Simulation summary

r²SCAN with HSE06 band edges predicts that NiPt on top of amorphous SiO2 (remark: a learned potential made the glass; doubtful) has a barrier height Φ_Bp of 4.49 eV.

r²SCAN with HSE06 band edges predicts that Zr3Al on top of amorphous Al2O3 (remark: a learned potential made the glass; doubtful) has a barrier height Φ_Bp of 4.75 eV.

r²SCAN with HSE06 band edges gives Au3Lu on top of amorphous Al2O3 (remark: a learned potential made the glass; doubtful) a barrier height Φ_Bp of 4.18 eV.

r²SCAN+rVV10 with HSE06 band edges predicts that a cubic BaMoO3(111) contact to rhombohedral Bi2Se3(0001) (remark: this method failed a lab check: a barrier's change between two metals on one substrate) has a barrier height Φ_Bp of 0.980 eV.

r²SCAN with HSE06 band edges predicts that LuW on top of amorphous HfO2 (remark: a learned potential made the glass; doubtful) has a barrier height Φ_Bp of 4.62 eV.

r²SCAN with HSE06 band edges predicts that In3Ni on top of amorphous SiO2 (remark: a learned potential made the glass; doubtful) has a barrier height Φ_Bp of 5.13 eV.

r²SCAN with HSE06 band edges predicts that W3Os on top of amorphous HfSiO4 (remark: a learned potential made the glass; doubtful) has a barrier height Φ_Bp of 4.48 eV.

r²SCAN+rVV10 with HSE06 band edges predicts that Fm-3m Co2MnGe(110) on Pm-3m CsPbBr3(110) (remark: this method failed a lab check: a barrier's change between two metals on one substrate) has a barrier height Φ_Bp of 0.515 eV.